First-principles data

crystal, functional, remark, result
atomic Co adsorbed on Al/Co-terminated CoAl(110), rev-vdW-DF2, the program warned about an electronic state, minimum Co(ads)-Co(surf) bond distance 2.21 Å; smallest bond length between Co of the adsorbate and Al of the surface 2.57 Å
CoF2 adsorbed on Co(0001), rev-vdW-DF2, -, minimum Co(ads)-Co(surf) bond distance 2.27 Å; smallest bond length between F of the adsorbate and Co of the surface 2.06 Å; internal Co-F bond length of the adsorbate 1.84 Å